First-principles data

| formula | symmetry | functional | mean electron effective mass [m_e] |
|---|---|---|---|
| rock-salt RbH | Fm-3m | LDA | 0.44 |
| tetragonal ordered Cd$_{0.4}$Mg$_{0.6}$O | I-4m2, tetragonal | PBEsol | 0.24 |